Computed values

According to HSE06+D3, a sheet of Mg2Al2Se5 in P-3m1 (2 layers) has a cleavage energy of 0.19 J/m2.
According to rVV10, a sheet of ZrTeS4 in C2/m (5 layers) has a cleavage energy of 0.38 J/m2.
At the DFT-LDA level, a two-dimensional crystal of CrSCl (chromium sulfide chloride) in P3m1 (number of layers: 1) shows a cleavage energy of 0.15 J/m2.
According to PET-MAD-S 1.6+D3(BJ) (machine-learned potential), a sheet of PoHgSe2 in C2/m (4 layers) has a cleavage energy of 0.47 J/m2.
At the r2SCAN+D3(BJ) level, a two-dimensional crystal of Sb6STe8 in Cm (number of layers: 1) shows a cleavage energy of 0.32 J/m2.
At the r2SCAN+D4 level, a two-dimensional crystal of ordered In0.25Ga0.75Te0.25Se0.75 in Cm (number of layers: 1) shows a cleavage energy of 0.21 J/m2.
According to r2SCAN+D3(BJ), a sheet of GeAsSe in C2/m (1 layer) has a cleavage energy of 0.35 J/m2.
At the rVV10 level, a two-dimensional crystal of ordered Hf0.25Zr0.75S2 in P2/m (number of layers: 1) shows a cleavage energy of 0.38 J/m2.
According to rVV10, a two-dimensional crystal of As (arsenic) in P-3m1 (2L) has a cleavage energy of 0.41 J/m2.
According to DFT-LDA, a two-dimensional crystal of HfS2 (hafnium disulfide) in R-3m (number of layers: 1) has a cleavage energy of 0.15 J/m2.
According to rVV10, a two-dimensional crystal of SnS2 (tin disulfide) in R-3m (2L) has a cleavage energy of 0.37 J/m2.
According to HSE06+D3, a two-dimensional crystal of CdZn2Se3 in P21/m (number of layers: 1) has a cleavage energy of 0.27 J/m2.
According to rVV10, a two-dimensional crystal of Mo3S2Se4 in Cm (number of layers: 1) has a cleavage energy of 0.47 J/m2.
According to rVV10, a two-dimensional crystal of AuSb2S2 in P21/m (2L) has a cleavage energy of 0.90 J/m2.
At the DFT-LDA level, a two-dimensional crystal of In2Po5 in C2/m (number of layers: 1) shows a cleavage energy of 0.28 J/m2.
According to rVV10, a sheet of W4SnS10 in Cm (1 layer) has a cleavage energy of 0.43 J/m2.
At the r2SCAN+D3(BJ) level, a two-dimensional crystal of V2CrS6 in C2/m (2L) (remark: doubtful: the cells may differ in a second way, such as a distortion that only some of them made, so their differences needn't come from the stated change) shows a cleavage energy of 0.38 J/m2.
According to DFT-LDA, a two-dimensional crystal of CaS2O6 in R3 (2L) has a cleavage energy of 0.15 J/m2.
According to r2SCAN+D3(BJ), a two-dimensional crystal of InBr3 (indium(III) bromide) in C2/m (2L) has a cleavage energy of 0.18 J/m2.
According to rev-vdW-DF2, a two-dimensional crystal of AlB3N2P2 in Cm (2L) has a cleavage energy of 0.38 J/m2.
According to r2SCAN+rVV10, a two-dimensional crystal of TiHf2S6 in P-31m (2L) has a cleavage energy of 0.32 J/m2.
According to r2SCAN+D3(BJ)-ATM, a sheet of Sn2WMo2S10 in Cm (2 layers) has a cleavage energy of 0.30 J/m2.
At the HSE06+D3 level, a sheet of Al2Se5 in C2/m (1 layer) shows a cleavage energy of 0.19 J/m2.
At the rVV10 level, a two-dimensional crystal of ordered Hf0.5Zr0.5SSe in C2/m (3L) shows a cleavage energy of 0.39 J/m2.
At the r2SCAN+D3(BJ) level, a two-dimensional crystal of Mo2VSe5Te in Cm (2L) shows a cleavage energy of 0.46 J/m2.
According to r2SCAN+D3(BJ), a two-dimensional crystal of TiP2S6 in R3 (number of layers: 1) has a cleavage energy of 0.28 J/m2.
At the rVV10 level, a sheet of CrAlSe3 in P21/m (1 layer) shows a cleavage energy of 0.31 J/m2.
At the rVV10 level, a two-dimensional crystal of BiInSb2Se6 in Cm (2L) shows a cleavage energy of 0.42 J/m2.
At the rVV10 level, a sheet of SnGeBi4Te8 in P2/m (2 layers) shows a cleavage energy of 0.41 J/m2.
At the r2SCAN+D3(BJ) level, a two-dimensional crystal of TaPtS2Se2 in Cm (number of layers: 1) shows a cleavage energy of 0.44 J/m2.
According to HSE06+D3, a two-dimensional crystal of MgB2F8 in C2/m (number of layers: 1) (remark: doubtful) has a cleavage energy of 0.22 J/m2.
According to r2SCAN+D3(BJ), a two-dimensional crystal of NbWSnS6 in Cm (number of layers: 1) has a cleavage energy of 0.40 J/m2.